compound  space group  method  electron band mass [m0]
Pb3HgSe2Te2  P3m1  HSE12  0.16